Calculated properties

Task: estimate the r²SCAN result for HgMgAcH (P4/nmm, tetragonal).
Answer: R(450 nm) 59 %, R(550 nm) 50 %, R(633 nm) 47 % and R(650 nm) 45 %

Q: What does r²SCAN give for ScCoBN (P4/nmm)?
A: The R(450 nm) is 41 %, the R(550 nm) is 41 %, the R(633 nm) is 43 % and the R(650 nm) is 43 %.

Task: estimate the r²SCAN result for AgPdSr (Cmcm, orthorhombic).
Answer: R(450 nm) 37 %, R(550 nm) 52 %, R(633 nm) 59 % and R(650 nm) 60 %

Task: estimate the r²SCAN result for IrCa3Ge3 (Cmcm, orthorhombic).
Answer: R(450 nm) 44 %, R(550 nm) 48 %, R(633 nm) 47 % and R(650 nm) 47 %

Q: What does r²SCAN give for CoScB4 (Pbam, orthorhombic)?
A: The R(450 nm) is 43 %, the R(550 nm) is 42 %, the R(633 nm) is 45 % and the R(650 nm) is 45 %.

Task: estimate the r²SCAN result for Mg5RhPd6 (Immm).
Answer: R(450 nm) 59 %, R(550 nm) 65 %, R(633 nm) 66 % and R(650 nm) 66 %

Q: What does r²SCAN give for Sc2SbS (R3m, rhombohedral)?
A: The R(450 nm) is 40 %, the R(550 nm) is 46 %, the R(633 nm) is 46 % and the R(650 nm) is 46 %.

Task: estimate the r²SCAN result for strontium digallide (Imma, orthorhombic).
Answer: R(450 nm) 62 %, R(550 nm) 58 %, R(633 nm) 54 % and R(650 nm) 54 %